Computed values

Compound & Symmetry & Method & Heat of formation [eV atom⁻¹] \\
\hline
triclinic CuP$_4$S$_3$Br & P-1, No. 2 & r2SCAN+rVV10 & -0.26 \\
trigonal FrP$_3$O$_8$ & P-3, No. 147 & r²SCAN & -2.24 \\
monoclinic Y$_3$Ga$_4$Al$_7$ & C2/m, No. 12 & r²SCAN & -0.45 \\
tetragonal ScV$_2$Ga$_4$ & I4/mmm, No. 139 & r²SCAN & -0.51 \\
monoclinic Na$_3$LaSc$_2$Se$_6$ & C2/m, No. 12 & r2SCAN+rVV10 & -1.88 \\
tetragonal ordered NbW$_{0.2}$Mo$_{0.8}$ & P4/mmm, No. 123 & r²SCAN & -0.11 \\
Ba2TmRuO6 & Fm-3m & r²SCAN & -2.80 \\
orthorhombic BaAl$_4$O$_7$ & Pnma, No. 62 & r²SCAN & -3.31 \\
orthorhombic CaLaRhPt & Amm2, No. 38 & r²SCAN & -0.86 \\
Sr3Ru4O12 & I4/mmm & r²SCAN & -1.81 \\
orthorhombic Eu$_3$TiO$_6$ & Cmc2$_1$, No. 36 & r²SCAN & -3.35 \\
rhombohedral AgNi$_2$O$_4$ & R-3m, No. 166 & r2SCAN+U & -0.70 \\
monoclinic Ba$_6$Sr$_3$In & P2$_1$/m, No. 11 & r²SCAN & -0.11 \\
monoclinic V$_3$Mo$_3$Fe & P2$_1$/m, No. 11 & r²SCAN & -0.03 \\
orthorhombic FeIr$_3$Zn$_2$ & Cmmm, No. 65 & r²SCAN & -0.22 \\
tetragonal ScRuPdAl & P4mm, No. 99 & r²SCAN & -0.86 \\
tetragonal TiNi$_{14}$Si & P4/mmm, No. 123 & r²SCAN & -0.18 \\
monoclinic Ni$_2$CoGa & C2/m, No. 12 & r²SCAN & -0.17 \\
tetragonal TiTa$_4$Fe$_5$ & P4/mmm, No. 123 & r²SCAN & -0.08 \\
tetragonal La$_5$IrS$_4$ & I4/mmm, No. 139 & r2SCAN+rVV10 & -2.10 \\
orthorhombic ZrBi & Cmcm, No. 63 & r²SCAN & -0.48 \\
triclinic C$_{18}$H$_{24}$N$_2$O$_{10}$S$_2$ & P-1, No. 2 & r2SCAN+rVV10 & -0.47 \\
K2SrI2Br2 & C2/m & r2SCAN+rVV10 & -1.98 \\
IrZn & P-6m2 & r²SCAN & -0.22 \\